DFT results

Formula	Space group	Method	Mean interatomic distance between osmium and its 14 nearest neighbouring atoms [Å]	Mean interatomic distance between iron and its 14 nearest neighbouring atoms [Å]
HfTi₂Fe₂OsAl₆	Cm	r2SCAN	2.820	2.809